First-principles data

| Compound | Space group | Method | Energy above hull [meV/atom] | Cohesive energy [eV/atom] | Density [g/cm³] | Formation energy with spin-orbit coupling [eV/atom] |
|---|---|---|---|---|---|---|
| cesium lanthanum hafnium sulfide Cs₂La₂HfS₆ | C2/m, #12 | r²SCAN+rVV10 | 48 | 5.28 | 4.30 | -2.079 |